Simulation summary

Crystal	Space group	System	Functional	Remark	Result
intermediate of the gas-phase ligand exchange Ni(CH2CHCH2)2 + SiH3N(CH3)2 → Ni(CH2CHCH2)(N(CH3)2) + SiH3CH2CHCH2	-	spin singlet, original and newly formed bonds coexisting	ωB97M-V//ωB97X-D3(BJ)	not checked against measurements	ΔH_298 with respect to the isolated reactants 56.5 kJ/mol
the aqueous cleavage of the Sc-O bond of Sc(OH)2(H2O)-OSi(OH)3 (a cluster model of a silicate of Sc) by H3PO4	-	3 further explicit waters, etchant at 1 mol/L, a path on which the metal first binds the new group	ωB97M-V/C-PCM//B3LYP-D4	this method missed its lab check; includes the metal's uptake of water; the metal may hold too few waters; forms with a further bridge, which can be much lower, were left out	reactant-complex free energy at 25 °C, referenced to the free reactants -78.0 kJ/mol; activation free energy from the separated reactants to the first transition state (Sc–O bond formation) at 25 °C -60.7 kJ/mol; ΔG of the first intermediate (bond unbroken, new non-aqua ligand on the metal) vs. separated reactants at 25 °C -126.4 kJ/mol; G_rel of the 2nd TS (H transfer, 25 °C, reference: reactants at infinite separation) -87.2 kJ/mol; ΔG(IM2) relative to isolated reactants (bond unbroken, new metal-bound group other than H₂O, T = 25 °C) -94.5 kJ/mol; G(TS3, Sc-O breaking) − ΣG(isolated reactants) at 25 °C -73.0 kJ/mol
Ta₅N₆	P6₃/mcm	Sb substituting for Ta (Sb_Ta), lowest-energy inequivalent site	PBEsol on r2SCAN geometries	not checked against measurements	dissolution energy of Sb with elemental bulk Sb and Ta as reference states 5.73 eV
first intermediate in the aqueous cleavage of the Si-O bond of Si(OSi(OH)3)(OH)2-OSi(OH)3 (a cluster model of SiO2) by HF2⁻	-	3 further explicit waters, etchant at 1 mol/L, associative path; at this point: adduct	B3LYP-D4/C-PCM	-	bond angle between the newly attached and departing groups 91 °
clean (001)-oriented C54 TiSi₂ surface	-	surface Si atom (bonded to Si and 4 Ti, and to Ta of the adsorbate; level with the adsorbate-free surface's top heavy atom) beside intact adsorbed Ta(NtBu)(NEt2)3, adsorbed at a surface density of 0.64 × 10¹⁴ per cm²	PBEsol ΔSCF on r2SCAN+rVV10 geometries	its lab check passed, but had no case like this; the thin slab distorts; the surface is metastable, as it has a lower form; partly dissociated, with a bond stretched by over 18%; at best metastable, as a reacted form is lower; a bond of the surface opens	Si 2p3/2 BE (vs. EF, one-point calibration to experiment) 99.17 eV; ΔBE(Si 2p3/2) vs. the substrate peak 0.01 eV
Ge DB backed by three Ge atoms near the Ge(001)/HfO₂ interface	-	0.7 Å into the Ge from interface 2, the lower (001) face of Ge against HfO2, total charge 0, reaction: Ge-H → bare Ge + H in a nearby bond	r2SCAN + harmonic transition-state theory	one path at one site in one model; only H's modes are counted; no tunnelling; not checked against measurements	kH/kD for the forward reaction at 125 °C 1.8; kH/kD for the forward reaction at 400 °C 1.6; H/D KIE for the reverse step at 125 °C 1.8; H/D KIE for the reverse step at 400 °C 1.6
NiSi₂ (nickel disilicide)	Fm3̄m	vacancy-assisted Sn migration, substituting for Si, as a complex with a vacant Si site	optB86b-vdW on r2SCAN geometries	not checked against measurements; an upper bound; activation energies built on it missed their lab check	Em (3D) 1.28 eV; energy of the highest solute–vacancy exchange transition state above the lowest-energy solute–vacancy pair 0.62 eV
amorphous In-Zn-O with In:Zn = 1:3	-	In atom (neighbours O at 2.05, 2.17, 2.19, 2.27 and 2.29 Å; nearest metal Zn at 2.96 Å; 3.04 Å from the defect) at interstitial H (charge +1; as a hydroxyl; nearest metals Zn at 2.3 Å, Zn at 2.5 Å, In at 2.8 Å, In at 2.8 Å and In at 3.0 Å)	LAK ΔSCF on r2SCAN geometries	not checked against measurements; a learned potential made the glass; includes a lasting rearrangement of the glass; without the cell's charged background, about 0.2 eV higher per unit of positive charge	In 3d XPS binding energy shift vs. the mean over In atoms in the defect-free film 0.32 eV